Computed values

Crystal  Space group  System  Method  Result
Gd$_4$Pd$_3$PtBi$_4$  No. 215  -  PBEsol  ΔH$_f$ -1.0 eV/atom
Ba$_3$CaSe$_4$  No. 123  -4.5% strain along [110], no Poisson relaxation  PET-OMat-S (machine-learned potential)  energy relative to the unstrained structure 22.49 meV/atom; σ (uniaxial, tension positive) -5.057 GPa